DFT results

PBEsol on HSE06 geometries predicts that the (Fe_{Ga} + F_{O}) complex in β-Ga2O3 (charge 0, spin 2, on the O site with 3 Ga at a mean 1.91 Å and the Ga site with 6 O at a mean 2.00 Å, about C1 symmetry, nucleus: Ga with 4 O at 1.82 to 1.87 Å, 3.3 Å from the atom with the most spin) has a ⁶⁹Ga quadrupole coupling constant of 17.5 MHz and a Voronoi atomic spin population ρ of 0.006 electrons.
PBEsol on HSE06 geometries gives the (Fe_{Ga} + Be_{Ga}) complex in hexagonal GaN (charge -1, spin 5/2, about C1 symmetry, nucleus: Ga with 4 N at 1.93 to 1.96 Å, 3.22 Å from the atom with the most spin) a ⁶⁹Ga quadrupole coupling constant of -2.76 MHz and a Voronoi atomic spin population ρ of 0.014 electrons.